Calculated properties

r²SCAN + SOC + Boltzmann transport with a constant mean free path gives Ni₂LaSi [R3̄m] (DFT-r2SCAN optimised crystal structure) (remark: the same calculation in r2SCAN missed its lab check; so anisotropic that a polycrystal's value can lie far from the mean) a nH(295 K) from the magnitude of the mean Hall coefficient of 2.35 ×10²² cm⁻³ and a ratio of Hall mobility to mean free path (in nm) at 295 K of 2.25 cm²/(V s).

B3LYP-D4/C-PCM predicts that the third transition state in the aqueous cleavage of the Si-Si bond of SiH(OSiH3)(SiH3)-SiH3 (a cluster model of silicon's native oxide) by HF2⁻ (3 further explicit waters, etchant at 1 mol/L, associative path; at this point: 2 H transfers) has a Si(central)–Si(leaving) bond length of 3.873 Å and an imaginary frequency magnitude of 313 1/cm.

RPBE//rev-vdW-DF2 gives the reaction H2* + O* → OH* + H* on Ru(10-15) (remark: not checked against measurements) a reaction energy relative to isolated adsorbed species, without coadsorbate interactions of -0.30 eV.

r²SCAN+rVV10 + harmonic transition-state theory on rescaled r²SCAN geometries and vibrations predicts that carbon diffusing interstitially in rhodium (Rh) [Fm3̄m] (in 1 bar CH₄ + 1 bar H₂, dilute limit assumed, compound phases excluded) (remark: the same calculation in r2SCAN missed its lab check on diffusivities) has a log10 P (permeability in atoms/m/s, T = 100 °C) of -19.8, a log10 P (permeability in atoms/m/s, T = 400 °C) of 1.5 and a log10 P (permeability in atoms/m/s, T = 800 °C) of 11.6.

r²SCAN ΔSCF gives an O atom (neighbours Zn at 1.98 Å (which has 4 O), In at 2.06 Å (5 O), In at 2.10 Å (5 O); 2.53 Å from the defect) at an O vacancy (charge 0; the missing O was bonded to 2 In and 2 Zn; nearest metals In at 2.0 Å, Zn at 2.0 Å, Zn at 2.1 Å, In at 2.4 Å and Zn at 3.4 Å) in amorphous In-Zn oxide (In:Zn = 1:2) (remark: not checked against measurements; a learned potential made the glass; it may ionize in a larger cell) an O 1s XPS binding energy shift vs. the mean over O atoms in the defect-free film of -0.17 eV.

CCSD(T)//ωB97X-D3(BJ) predicts that the gas-phase electron-impact dissociative ionization ZrHCl₃ + e⁻ → Cl⁺ + ZrHCl₂ + 2e⁻ (remark: not checked against measurements) has a thermochemical reaction threshold ΔE(0 K) of 18.00 eV.

DD-PBE0 predicts that a V_O filled by two H in amorphous Ga₂O₃ (site-averaged, EF at the CBM, relative to ½O₂ and ½H₂) (remark: a learned potential made the glass; not checked against measurements) has an energy required to form the defect in charge state +2 of 6.02 eV and an energy required to form the defect in charge state 0 of 4.51 eV.

r²SCAN+rVV10 gives the reaction OctSH → C8H17S* + H* (by S-H scission; OctSH = 1-octanethiol) on clean tungsten (110) surface (in-plane cell area 1.48 nm²) (remark: crowded by its periodic images) an atoms-in-molecules (AIM) charge of the reacting W atom at the transition state of 0.12 e, an atoms-in-molecules (AIM) charge of the reacting S atom at the transition state of -0.40 e and an atoms-in-molecules (AIM) charge of the reacting H atom at the transition state of -0.05 e.

ωB97X-D3(BJ) gives gaseous ZnH(vinyl)⁺ (doublet, cation of: hydrido(vinyl)zinc) a zero-point energy correction of 1.228 eV, a lowest harmonic vibrational frequency of 140 1/cm and a highest harmonic vibrational frequency of 3184 1/cm.

DFT (PBEsol) gives halite-structured GaN with a cation-site Ca occupancy of 6.25% and compensating nitrogen vacancies making up 2.08% of the N sublattice (relaxed lattice parameters and positions (zero stress), one Ga₄₅Ca₃N₄₇ SQS, no configurational averaging) (remark: not checked against measurements) a lattice parameter a of 4.324 Å.

a collision-limit estimate on r²SCAN-D4//PBE0-D3(BJ) with Lindemann falloff predicts that the gas-phase reaction MoOI4 → MoOI3 + I (remark: not checked against measurements) has a log10 of the upper-bound rate coefficient in s⁻¹ (300 °C, 100 Pa N₂ buffer gas) of 4.9.

r²SCAN+rVV10 gives Si₀.₅Ge₀.₅(100) with OH on each dimer's Si and H on its Ge, on alternate sides of the row, with adsorbed W(CO)₆ (0.82 intact molecules per nm²) (remark: one random arrangement of the alloy) a net Bader charge of the adsorbate of -0.04 e and a vacuum energy level shift on adsorption of 0.08 eV.